a Si dangling bond (backed by three Si) with added SH near the Al2O3/Si(001) interface (0.9 Å inside the Si from interface 1, where its top (001) surface meets Al2O3) was studied in r2SCAN (remark: one site in one model; the passivant also bonds to other atoms; this method missed its lab check), where its bond length S-H (q = 0) equals 1.348 angstrom, its harmonic S-H stretch wavenumber, charge state 0 equals 2563 cm^-1, its anharmonic S–H stretching frequency, charge state 0 equals 2436 cm^-1, its harmonic S–²H stretching frequency, charge state 0 equals 1840 cm^-1 and its anharmonic ν(S-D), q = 0 equals 1775 cm^-1.

Within r2SCAN, a Si dangling bond (backed by two Si and one O) with added SH near the interface of HfO2/SiO2 on Si(001) (at a depth of 0.5 Å in Si, measured from interface 4 between its lower (001) face and SiO2) (remark: one site in one model; its depth differs with its charge; this method missed its lab check) is found to have a bond length S-H (q = 0) of 1.344 angstrom, a harmonic S-H stretch wavenumber, charge state 0 of 2662 cm^-1, an anharmonic S–H stretching frequency, charge state 0 of 2561 cm^-1, a harmonic S–²H stretching frequency, charge state 0 of 1911 cm^-1 and an anharmonic ν(S-D), q = 0 of 1859 cm^-1.